Simulation summary

compound	space group	system	method	result
CuPdSn	I4/mmm	neutral Sn-on-Pd antisite, 30-atom simulation cell	HSE12s	average DOS within approximately ±0.4 eV of the Fermi level 0.269 states/eV per atom
Ag₄S₃Se₂Te	C2/m	-	r2SCAN meta-GGA	average DOS within approximately ±0.4 eV of the Fermi level 0.473 states/eV per atom
Zr2Te	C2/m	neutral Te vacancy (site 2 of 2), 36-atom cell	DFT (PBEsol)	average DOS within approximately ±0.4 eV of the Fermi level 0.920 states/eV per atom
Ag₇Au₃In₂	P3m1	neutral Au-on-Ag antisite (site 3 of 7), 48-atom simulation cell	SG4	average DOS within approximately ±0.4 eV of the Fermi level 0.327 states/eV per atom
Y2RuNi3Ga4	P-4m2	Sn substituting for Ga (site 2 of 3), 1 in 16	HSE06 hybrid DFT	average DOS within approximately ±0.4 eV of the Fermi level 0.405 states/eV per atom
Pt₄S₁₀Ti	P-3m1	neutral vacant S site (site 4 of 5), 45-atom simulation cell	rVV10	average DOS within approximately ±0.4 eV of the Fermi level 0.247 states/eV per atom
Ag₂Al₂Cu₃	R3m	neutral Ag-on-Al antisite (next to 6 Al and 6 Cu), 28-atom simulation cell	r2SCAN+D3(BJ)	average DOS within approximately ±0.4 eV of the Fermi level 0.276 states/eV per atom
Al₄InRh₅	P4/mmm	-	HSEsol	average DOS within approximately ±0.4 eV of the Fermi level 0.187 states/eV per atom
GeSiTi₂Zr₂	P4mm	neutral Ti-on-Zr antisite (next to 1 Ge and 4 Si), 24-atom simulation cell	DFT (PBEsol)	average DOS within approximately ±0.4 eV of the Fermi level 0.841 states/eV per atom
TaFe3	Pm-3m	-	DFT (PBEsol)	average DOS within approximately ±0.4 eV of the Fermi level 1.212 states/eV per atom; spin polarization ratio near the Fermi energy -33.60 %; largest on-site spin moment 1.035 Bohr magnetons; magnetocrystalline anisotropy energy (positive for an easy axis) 0.000 meV per atom; MAE density (easy axis if positive) 0.000 MJ/m³; M_orb for the most magnetic atomic species 0.048 Bohr magnetons
alpha-tantalum hemicarbide	P-3m1	substitutional Cu on the Ta site, 1-in-18 replacement	DFT (PBEsol)	average DOS within approximately ±0.4 eV of the Fermi level 0.337 states/eV per atom
Zr4Fe3RuCo16	P-43m	-	DFT (PBEsol)	average DOS within approximately ±0.4 eV of the Fermi level 1.255 states/eV per atom; spin polarization ratio near the Fermi energy -56.03 %; largest on-site spin moment 2.788 Bohr magnetons; energy of mixing ΔE_mix (reference states: ZrFeCo₄ and ZrRuCo₄, both in space group F-43m) 1.966 meV per atom